Bi2P2Te2S in P2/m, #10 by PBEsol (remark: doubtful: the cell and its end members may not have kept one structure) → enthalpy of mixing ΔH_mix from the R-3m end members Bi2P2Te3 and Bi2P2S3 8.888 meV atom⁻¹